## monoclinic C8H12ClN3O3S in P21, no. 4
r²SCAN+rVV10 results
number of electrons in occupied 2p states per C atom: 2.5
C 2p-band center vs. VBM (occupied states): -6.02 eV
number of electrons in occupied 1s states per H atom: 0.6
H 1s-band center vs. VBM (occupied states): -6.40 eV
number of electrons in occupied 2p states per O atom: 4.6
O 2p-band center vs. VBM (occupied states): -4.02 eV

## hexagonal HfRuAl in P-62m, no. 189
r2SCAN results
bulk resistivity times mean free path along the axis where the product is largest: 16.7 ×10⁻¹⁶ Ω m²